Simulation summary

Formula & Symmetry & System & Functional & Remark & Result \\
\hline
zincblende AlAs & - & F_{i}, q = -1 & r²SCAN & - & on-site IFC of F (softest axis) 3.6 eV/Å²; intermediate principal value of the onsite force-constant tensor Φ_ii of the fluorine atom 6.0 eV/Å²; on-site spring constant k_max of fluorine in the direction of greatest stiffness 6.5 eV/Å² \\
alpha-quartz SiO2 & P3221 & Hf_{Si}–Sn_{Si} center, charge +1, spin 1/2, about C1 symmetry, nucleus: Sn with 4 O at 1.90 to 2.01 Å, part of the defect, 2.01 Å from the atom with the most spin & HSE06 & the isotropic part lacks core polarization & tin-119 hyperfine tensor eigenvalue with the smallest absolute value 383 MHz; intermediate-magnitude principal value of the ¹¹⁹Sn hyperfine tensor 390 MHz; largest-magnitude principal value of the ¹¹⁹Sn hyperfine tensor 426 MHz \\
β-phase Si3N4 (0001) surface with areal densities of 6.0 NH2/nm² and 6.0 NH/nm² & - & band of the Si-N stretch of NH2 bonded to Hf and Si (the lower in wavenumber of 2 such; 2 modes per cell) at the reacting site before the step N-HfCl2(NH2)* + NH3 → N-HfCl(NH2)2* + HCl (earlier: HfCl4 binds at N-H and loses Cl as HCl, then NH3 replaces the grafted group's Cl with NH2, releasing HCl), 1.5 nm² supercell & rev-vdW-DF2 & not checked against measurements; less sure, as it couples to atoms that were held & surface-normal component of the infrared intensity per cell 1.9 km/mol \\
non-crystalline In–Ga–Zn oxide with [In]:[Ga]:[Zn] = 1:3:2 & - & O atom (bonded to 2 Ga and 1 Zn; 3.38 Å from the defect) at interstitial H (charge -1; as a hydroxyl; nearest metals Ga at 2.3 Å, Zn at 2.5 Å, Zn at 3.0 Å, In at 3.2 Å and Zn at 3.4 Å) & LAK on r2SCAN geometries & such values missed their lab check; a learned potential made the glass; metals trap two of the electrons, and in HSE06 such forms are almost never as stable as charge +1; the sign means little, as η is near 1 & ¹⁷O quadrupolar coupling constant C_Q -4.27 MHz \\
Ir(PF3)4 adsorbed on O-precovered Ir(111) with 5.0 O atoms per nm² & - & 1.61 nm² surface supercell & r2SCAN+rVV10//rev-vdW-DF2 & the same calculation in rev-vdW-DF2 missed its lab check on clean surfaces; a pose with a barely broken bond is lower; an adsorbed state may be short-lived & energy of formation from Ir(s), HF(g), PH3(g) and H2(g) -9.81 eV; adsorption energy relative to that on the clean surface (positive = destabilized) 1.05 eV \\
a-GeS2 & - & one Ne atom, at one cell's bottleneck, in a ring of 9 Ge and 8 S atoms, centred 2.4 Å from the nearest atom of the undisturbed glass, closest contact Ne to S 2.84 Å & r2SCAN+rVV10 & not checked against measurements; a learned potential made the glass; the top is approximate, as no saddle converged & bottleneck energy of the easiest permeation path through the glass, relative to the permeant in vacuum 0.25 eV; zero-point vibrational energy correction to the permeation barrier height 0.02 eV \\
bare CaO(100) & - & reaction CaCl2* + TMEDA(g) → CaCl2(TMEDA)* (TMEDA = tetramethylethylenediamine) at a top Ca atom (originally bonded to 5 O), 1.37 nm² cell & ωB97M-V//r2SCAN+rVV10 & not checked against measurements; a state may be metastable & energy of reaction for ligand uptake -0.87 eV \\
α-AlF3(01-12) at the hexacoordinated surface site & - & ligand transfer F* + AlH(CH3)2 → H* + AlF(CH3)2, which hands H to a top Al atom (originally bonded to 6 F), surface unit cell of 1.92 nm² & RPBE//r2SCAN+rVV10 & r2SCAN+rVV10 missed its lab check on barriers; a higher saddle may lie on the way; a lower path may exist & activation energy from the initial state 0.97 eV; transition state energy with respect to the separated reactants 0.29 eV; reverse barrier from the adsorbed products 2.04 eV; overall activation energy with desorption included, taken as the largest climb from any state to a later one 1.64 eV \\
monoclinic HfO2 & - & Ta_{Hf}–Zr_{Hf} center, charge 0, spin 1/2, about C1 symmetry, nucleus: O with 1 Ta at 2.01 Å and 2 Hf at 2.08 to 2.13 Å, 2.01 Å from the atom with the most spin & DD-PBE0 on HSE06 geometries & - & isotropic ¹⁷O HFCC 4.28 MHz; electron–nuclear dipolar coupling constant T for ¹⁷O (A∥ = A_iso + 2T) -2.93 MHz; quadrupolar coupling constant χ of oxygen-17 -1.47 MHz; integrated spin magnetization in the atom's Voronoi volume 0.028 electrons \\
zinc-blende CdTe & F-43m & interstitial F, in the lowest form on its migration path & r²SCAN & not checked against measurements & charge-state -1 relaxation volume, Fermi level pinned to the valence band edge -2.1 Å3; relaxation volume (charge state -1, electron reservoir at the CBM) -14.8 Å3 \\
anatase TiO2 supercell of 16 formula units with 1 Ti replaced by Er and 1 H added interstitially & - & lowest-energy configuration found, zero stress, space group Pm, axes of the ideal anatase cell with a ≤ b & LDA & the same calculation in r2SCAN+rVV10 missed its lab check & frequency of the soft mode polarized along a 30 cm⁻¹; soft-mode frequency (E ∥ b) 108 cm⁻¹; soft-mode frequency (E ∥ c) 331 cm⁻¹; soft-mode fraction of the ionic dielectric constant along a 0.16; soft-mode share of the b-axis lattice permittivity 0.11; soft-mode share of the c-axis lattice permittivity 0.23 \\
amorphous Ga-Zn-O with Ga:Zn = 5:1 & - & Ga atom (bonded to 6 O; 2.85 Å from the defect) at interstitial H (charge -1; as a hydroxyl; nearest metals Ga at 2.4 Å, Ga at 2.5 Å, Ga at 2.8 Å, Ga at 3.0 Å and Ga at 3.2 Å) & HSE06 on r2SCAN geometries & such values missed their lab check; a learned potential made the glass; metals trap two of the electrons; includes a lasting rearrangement of the glass & ⁷¹Ga quadrupolar coupling constant C_Q -14.6 MHz \\
Al3Sc & Pm-3m & free-standing 1.3 nm thick (110) film, 9 atomic layers, both faces Al-terminated, with 4.2 N atoms/nm² adsorbed in an ordered layer on the top face & PBEsol on rescaled r2SCAN geometries & - & density of states at the Fermi energy per conductor atom 0.402 states/(eV atom) \\
4H-SiC & P63mc & F on C's site next to a vacancy of Si, 4H polytype, charge -3, on the Si site with 4 C at 1.88 to 1.89 Å and the C site with 4 Si at 1.88 to 1.90 Å, atom: C with 3 Si at 1.77 Å, 2.1 Å from the defect & HSE06 ΔSCF on r2SCAN geometries & such values missed their lab check & C 1s core-level shift relative to the same site in the perfect crystal -3.15 eV; ΔE_B(C 1s) relative to the perfect-crystal C site average -3.18 eV \\
diamond cubic Si & Fd-3m & Se_{Si}–O_{i} center, charge +1, spin 1/2, about Cs symmetry, nucleus: Si with 1 O at 1.60 Å, 2 Si at 2.32 Å and 1 Se at 2.44 Å, 4.09 Å from the atom with the most spin & r2SCAN on HSE06 geometries & probably depends on the cell's size; the isotropic part lacks core polarization & Fermi-contact hyperfine coupling a for silicon-29 -20.7 MHz; axial component b of the ²⁹Si hyperfine tensor (A∥ = a + 2b) -6.06 MHz \\
aqueous-phase rupture of the Si-O bond at the SiF-O corner of the SiO2 model cage Si4O6, whose other corners are capped with H, by H3PO4 & - & associative attack at 1 molar etchant, with 3 more water molecules included explicitly & r2SCAN-D4/SMD//B3LYP-D4 & this method missed its lab check & ΔG(INT1, adduct) at 25 °C relative to separated reactants 10.1 kJ/mol \\